1. Hf silicate Hf-O scission by H<sub>2</sub>O<sub>2</sub>(aq) (cluster model HfF<sub>3</sub>-OSi(OH)<sub>3</sub>, no O-O scission), 3 additional explicit H₂O, etchant at 1 mol L⁻¹, path starting with binding of the new group at the metal center: ωB97M-V/C-PCM//B3LYP-D4 (remark: this method missed its lab check; the metal has fewer neighbors than in many solids, so may react far more easily than its film; the metal may hold too few waters; ωB97M-V's barriers on metals are below measured ones; forms with a further bridge, which can be much lower, were left out) effective activation Gibbs energy at 25 °C (maximum rise above the lowest preceding minimum, reactants included) 73.4 kJ/mol, log10 of the pseudo-first-order Eyring rate constant per bond in s⁻¹ at 25 °C and 1 mol/L etchant -0.1
2. clean (111) facet of Pt, reaction Hf(NMe2)4 → Hf(NMe2)3* + NMe2* (Hf(NMe2)4 = tetrakis(dimethylamido)hafnium) at a full inhibitor layer of aniline (bound by aniline → aniline*; 1.8 per nm²), 10 Pa gas pressure, 1.67 nm² cell: transition-state theory on rev-vdW-DF2//r2SCAN+rVV10 (remark: not checked against measurements; an unconfirmed saddle; the inhibitors move aside, over an unknown barrier; with estimated vibrations) common logarithm of the forward reaction rate coefficient (per second, from the adsorbed state) at 250 °C -4.4
3. Sn(NMe2)4 adsorbed on bare Ir(111), coverage 0.98 per nm², intact: r2SCAN+rVV10 (remark: partly dissociated, with a bond stretched by over 18%; at best metastable, as a reacted form is lower in r2SCAN+rVV10) slab deformation energy 0.25 eV, adsorbate preparation energy 2.70 eV, interaction energy of the deformed adsorbate and surface -7.41 eV, non-local dispersion part of the adsorption energy -1.51 eV
4. dried amorphous SiO2, with strained, exposed Si and 1.4 free OH per nm², C atom (bonded to 2 O and C) of intact adsorbed tBuCOOH, coverage 0.69 per nm²: HSE06 ΔSCF on r2SCAN+rVV10 geometries (remark: not checked against measurements; one small patch, and a learned potential made the glass; the surface is metastable, as it has a lower form; at best metastable, as a reacted form is lower; less sure, as electrons probably drifted into a level that the hole pulls down) core-level C 1s binding-energy shift (relative to C bonded to 2 O and C in gaseous tBuCOOH) 1.22 eV
5. GeO<sub>2</sub>/Ge(111), mean line of the regular Ge atoms inside the Ge in a stack: HSE06 ΔSCF (remark: one small model of the interface) difference of the Ge 2p binding energy from that of gaseous GeH4 (the solid's counted from the valence band maximum of Ge, and the gas's from the vacuum level) -7.52 eV
6. Ge(100)-(2×1):H with H–Ge–Ge–H dimers, N atom (in C6H18HfN3; bonded to 2 C and Hf; one of 3 alike) of the adsorbed product of the step Ge-H* + Hf(NMe2)4 → Ge-Hf(NMe2)3* + HNMe2, adsorbed at a surface density of 0.78 × 10¹⁴ per cm²: HSE06 ΔSCF on r2SCAN+rVV10 geometries (remark: its lab check passed, but had no case like this; the product may have lower forms) nitrogen 1s ionisation energy referred to the adsorbate-free surface's vacuum level after calibration against a single measured line 402.95 eV
7. monoclinic Ga<sub>2</sub>O<sub>3</sub>, N interstitial defect (N<sub>i</sub>), charge +2, spin 1/2, about C1 symmetry, nucleus: Ga with 3 O at 1.79 to 1.82 Å and 1 N at 1.98 Å, 1.98 Å from the atom with the most spin: PBEsol on HSE06 geometries C<sub>Q</sub>(⁶⁹Ga) 54.3 MHz, spin-up minus spin-down electron count in the atom's Voronoi cell 0.002 electrons
8. gaseous tetrakis(dimethylamido)molybdenum (Mo(NMe2)4), Mo atom (bonded to 4 N), free molecule: r2SCAN+rVV10 interatomic distance between bonded Mo and N atoms 1.94 Å
9. aqueous [Cr(HO2)2(H2O)4]⁺, octahedral, quartet, ligand bound by 2 O, protonated at O ×2; ligand, in any protonation state: peroxide: ωB97M-V/SMD//B3LYP-D4 with no outer waters HOMO energy -9.669 eV, LUMO energy (may be a diffuse state) 0.468 eV, Gibbs energy of solvation in a continuum solvent -394.3 kJ/mol, dipole moment in the center-of-mass frame 10.75 D
10. layered hexagonal GaN alloyed with La (33.3% of the cation sublattice), flat layers imposed, epitaxial constraint: wurtzite-phase (0001), biaxial strain +3%, single quasirandom configuration, Ga<sub>32</sub>La<sub>16</sub>N<sub>48</sub>: r2SCAN (remark: not checked against measurements) a lattice parameter 3.548 Å, lattice constant c 5.540 Å
11. surface-fluorinated α-Al<sub>2</sub>O<sub>3</sub>(0001), 15.3 F nm⁻², reaction Al(CH3CN)* + CH3CN(g) → Al(CH3CN)2* at a top Al atom (originally bonded to 3 O and 3 F), surface area of 1.37 nm² per cell: RPBE//r2SCAN+rVV10 (remark: not checked against measurements; a state may be metastable) ligand uptake energy (negative = exothermic) -0.12 eV
12. hexagonal La2O3 in P-3m1, Mg migration by the vacancy mechanism, path: the lowest for long-range travel within one plane, on La's site, paired with a vacancy of La, charge -4: r2SCAN (remark: the pair may not be bound; a rival form or path lies close; not checked against measurements) lowest principal value of the elastic dipole difference, saddle point minus orientation-averaged ground state (positive = expansive) -6.1 eV, middle principal value of the elastic dipole difference between the transition state and the orientational average of the ground state, positive for expansion -1.0 eV, max. principal value of the migration dipole tensor, transition state minus orientational average of the ground state (> 0 for expansion) 10.3 eV
13. gas-phase reaction SiH3(nBu) → SiH4 + C4H8, C4H8: 1-butene: transition-state theory on r2SCAN-D4//PBE0-D3(BJ) (remark: not checked against measurements) lg(k∞/s⁻¹) at T = 200 °C -19.5, lg(k∞/s⁻¹) at T = 300 °C -13.8, lg(k∞/s⁻¹) at T = 400 °C -9.8
14. dissociative (e,2e) reaction of gas-phase CFCl<sub>2</sub>I leading to neutral CCl<sub>2</sub>I and the F⁺ ion: ωB97M-V//ωB97X-D3(BJ) minimum energy thermochemically required for the reaction at 0 K 21.88 eV
15. SiCl-covered Rh(211), in-plane cell area 1.07 nm²: optB88-vdW//rev-vdW-DF2 (remark: the surface itself rearranges; at best metastable in rev-vdW-DF2) average formation energy per adsorbate at a coverage of 10.3 nm⁻², relative to gas-phase SiH<sub>4</sub>, HCl and H<sub>2</sub> -2.53 eV
16. unimolecular gas-phase decomposition of Ru(PF<sub>3</sub>)<sub>2</sub> to Ru(PF<sub>3</sub>) + PF<sub>3</sub>: ωB97M-V//ωB97X-D3(BJ) (remark: not checked against measurements; a ground state's spin is unsure) dissociation energy at 0 K 1.52 eV
17. In-substituted wurtzite Al<sub>0.75</sub>Sc<sub>0.25</sub>N (2.08% cation-site substitution), 0 GPa, one Al<sub>35</sub>Sc<sub>12</sub>InN<sub>48</sub> quasirandom supercell, lowest of the unconstrained ferroelectric switching paths found, 48 formula units: LDA (remark: not checked against measurements) ferroelectric switching barrier 76.3 meV per formula unit
18. GaAs(100)-(2×2), ending in As dimers with one H each, etch step *AsH + HF(g) → F (on 2 Ga) + *AsH-H (HF splitting its H-F bond), surface area of 1.28 nm² per cell: transition-state theory on rev-vdW-DF2//r2SCAN+rVV10 (remark: not checked against measurements) log10(rate/s⁻¹) per free site, from the gas at 1 Torr and 25 °C -6.2, log10(rate/s⁻¹) per free site, from the gas at 1 Torr and 250 °C -2.3, log10(rate/s⁻¹) per free site, from the gas at 1 Torr and 600 °C -0.2, log10 of the first-order rate constant in s⁻¹ for reaction of the adsorbed reactant at 25 °C -1.1, log10 of the first-order rate constant in s⁻¹ for reaction of the adsorbed reactant at 250 °C 4.3
19. Si2 V1 in No. 180, V excess of 0.2 at.%: RPBE + transition-state theory with r2SCAN vibrations (remark: the same calculation in r2SCAN missed its lab check on diffusion in compounds; leaves out a mechanism that could be faster; a lower path may exist) activation energy for net-transport (non-tracer) diffusion of Si along the c axis at 300 °C 1.97 eV, log10 of the mass-transport (non-tracer) diffusion coefficient of Si along the c axis in cm²/s at 100 °C -28.9, log10 of the mass-transport (non-tracer) diffusion coefficient of Si along the c axis in cm²/s at 300 °C -19.6, log10 of the mass-transport (non-tracer) diffusion coefficient of Si along the c axis in cm²/s at 400 °C -17.0
20. Rh1 Si1 in No. 62, Pt at the Rh position (Pt<sub>Rh</sub>): r2SCAN defect relaxation volume (192-site supercell) 2.1 Å³, shortest defect–Si distance 2.44 Å, net atomic charge of the Pt defect atom from Bader analysis -1.26 e
21. a-In–Ga–Zn–O with cation ratio In:Ga:Zn = 1:3:6, O atom (bonded to 1 In, 1 Ga and 2 Zn; 2.52 Å from the defect) at an O vacancy holding two H (charge +2; as one H on metal and a hydroxyl; the missing O was bonded to 1 Ga and 3 Zn; nearest metals Ga at 1.7 Å, Zn at 2.0 Å, Zn at 2.1 Å, Zn at 2.4 Å and Ga at 3.3 Å): r2SCAN (remark: such values missed their lab check; a learned potential made the glass; includes a lasting rearrangement of the glass) ¹⁷O quadrupole coupling constant (C_Q) 3.85 MHz, asymmetry parameter η of the electric field gradient tensor 0.30
22. Hf1 O4 Si1 in No. 141, O vacancy defect next to a H interstitial defect (Vac<sub>O</sub>–H<sub>i</sub>), charge 0, spin 1/2, about Cs symmetry, nucleus: Si with 4 O at 1.62 Å, 7.27 Å from the atom with the most spin: PBEsol on HSE06 geometries (remark: this charge is never the stable one) spin-up minus spin-down electron count in the atom's Voronoi cell 0.004 electrons
23. CH<sub>3</sub>I on Al/Rh-terminated RhAl(110): rev-vdW-DF2 (remark: this method missed its lab check) adsorption energy, with more negative values meaning stronger binding -0.92 eV, formation energy referenced to gas-phase CH<sub>4</sub>, HI and H<sub>2</sub> -0.26 eV
24. XeF2 adsorbed on a free monolayer of h-BN, coverage 0.74 per nm², reacted: split into Xe (unbound) and 2 × F (on B), 2 Xe-F bonds opened: r2SCAN+rVV10 (remark: not checked against measurements; other products may be lower) adsorption energy with surface reaction, referenced to the gas-phase molecule (exothermic negative) -0.52 eV
25. amorphous SiBCN with 8% H (modelled as Si28B24N54C8H10), reaction Si-N + H2 → Si-H + H-N of one molecule with one Si-N bond, at one 1.97 Å bond picked for a low transition state, with the attacked Si bonded to 4 N, and the leaving N to 1 B and 3 Si at angles of 82°, 106° and 126° to the bond: PBE0-D3(BJ) on r2SCAN+rVV10 geometries (remark: not checked against measurements; the glass is a bond-switching model; this glass's gap and easiest reactions may be those of defects) E(pre-reaction complex) − E(empty glass) − E(free molecule) -0.14 eV
26. interstitial H near the SiO<sub>2</sub>/Si(110) interface, d = 0.0 Å into Si from interface 2, O-bonded (1) for q = +1, Si-bonded (1) for q = -1: TASK (remark: one site in one model; a metastable level in HSE06; the same calculation in HSE06 missed its lab check) E(0/-1) − E<sub>V</sub>, with E<sub>V</sub> of Si 0.35 eV
27. the gas-phase dissociative electron attachment e⁻ + Al(NH2)2 → Al(NH2) + NH2⁻: CCSD(T)//ωB97X-D3(BJ) (remark: not checked against measurements) minimum energy thermochemically required for the reaction at 0 K 1.90 eV
28. CoCp adsorbed on Co/Si-terminated CoSi(100) precovered with 13.7 Si per nm², in-plane cell area 1.17 nm²: r2SCAN+rVV10//rev-vdW-DF2 (remark: the same calculation in rev-vdW-DF2 missed its lab check on clean surfaces; the slab's lower magnetic state isn't used) formation energy relative to Co(s), CH<sub>4</sub>(g) and H<sub>2</sub>(g) 5.26 eV, adsorption energy relative to that on the clean surface (positive = destabilized) 0.25 eV
29. N on O's site in a stack of amorphous SiO<sub>2</sub> between Ru(0001) electrodes with 1.1 more O per nm², interface #1, 6.9 Å from the electrode's outermost atomic layer, in amorphous SiO<sub>2</sub>, CN = 2 (Si), 10.5×10¹³/cm²: HSE06 (remark: one site in one model; includes a false magnetism of the electrode; far spins add noise; not checked against measurements) defect formation energy at the electrode Fermi level, referenced to N<sub>2</sub> and O<sub>2</sub> molecules 5.22 eV
30. gaseous Ir(dmae), name: (2-dimethylaminoethoxo)iridium: binary-encounter-Bethe (BEB) theory on Hartree-Fock orbitals with an ωB97M-V threshold (remark: not checked against measurements; Hartree-Fock's electronic state may differ from DFT's) total cross section for ionization by electron impact at 8 eV 0.632 Å², total cross section for ionization by electron impact at 10 eV 1.75 Å², total cross section for ionization by electron impact at 12 eV 3.07 Å², total cross section for ionization by electron impact at 15 eV 5.25 Å², total cross section for ionization by electron impact at 20 eV 9.49 Å², total cross section for ionization by electron impact at 30 eV 15.8 Å²
31. gas-phase DEA channel CH<sub>2</sub>FCHF<sub>2</sub> + e⁻ → CH<sub>2</sub>FCHF⁻ (as loosely bound fragments) + F, parent molecule: 1,1,2-trifluoroethane: B2GP-PLYP-D3(BJ)//ωB97X-D3(BJ) (remark: not checked against measurements) minimum energy thermochemically required for the reaction at 0 K 2.83 eV
32. F⁻-assisted reaction SiH<sub>2</sub>(GeH<sub>3</sub>)-GeH<sub>3</sub> + H2O (aq, Si-Ge cleavage, SiGe cluster model), 3 extra explicit H2O, [etchant] = 1 M, associative alternative to the lowest pathway found: ωB97M-V/SMD//B3LYP-D4 (remark: this method missed its lab check; rough, as a constrained structure stands in for a saddle; ωB97M-V's barriers for Ge and SiGe are far above those from measured etch rates) effective activation Gibbs energy at 25 °C (maximum rise above the lowest preceding minimum, reactants included) 89.4 kJ/mol